Calculated properties

With r²SCAN+U, we obtain for Pt₂TiO₆ (P4₂/mnm) a mean linear thermal expansion at 300 K in the full quasi-harmonic approximation by r2SCAN+U of 3.3 10⁻⁶/K and a share of the positive part of the expansion at 300 K that modes with a negative Grüneisen parameter cancel, by r2SCAN+U of 10 %.
Calculations on AlTiBO₅ (P2₁/c) with r²SCAN+U yield a mean linear thermal expansion at 300 K in the full quasi-harmonic approximation by r2SCAN+U of 4.9 10⁻⁶/K and a share of the positive part of the expansion at 300 K that modes with a negative Grüneisen parameter cancel, by r2SCAN+U of 0.00 %.